Calculated properties

DD-r2SCANH run on Mg2AsN3 (Cmc21) finished: theoretical band-gap energy = 4.93 eV